Calculated properties

intermetallic ScMnCo [Imma, #74] by DFT (r2SCAN) → formation energy -0.23 eV/atom
LiBaIrF₆ (lithium barium iridium fluoride) [P312, #149] by DFT (r2SCAN) → formation energy -2.80 eV/atom
intermetallic V₃Ni₁₂Al [P6̄m2, #187] by DFT (r2SCAN) → formation energy -0.27 eV/atom
intermetallic ZnAl₅ [Amm2, #38] by DFT (r2SCAN) → formation energy 0.06 eV/atom
La₅Cu₂Sb (lanthanum copper antimonide) [I4/mcm, #140] by DFT (r2SCAN) → formation energy -0.45 eV/atom
intermetallic Mg₂Ag₃Sn [P2/m, #10] by DFT (r2SCAN) → formation energy -0.10 eV/atom
intermetallic Y₃CrAl₃Sn₂ [P6̄2m, #189] by DFT (r2SCAN) → formation energy -0.57 eV/atom
inverse perovskite InNTi₃ by DFT (r2SCAN) → formation energy -0.98 eV/atom
Hf2CrAl3 [R-3m] by DFT (r2SCAN) → formation energy -0.42 eV/atom
KNiAl₂(PO₄)₃·2H₂O [C2/c, #15] by r2SCAN+U → formation energy -2.33 eV/atom
Ag₂ScTe₃ (silver scandium telluride) [C2/m, #12] by r2SCAN+rVV10 → formation energy -0.59 eV/atom
CaRuO₃ (calcium ruthenium oxide) [I4/mcm, #140] by DFT (r2SCAN) → formation energy -2.02 eV/atom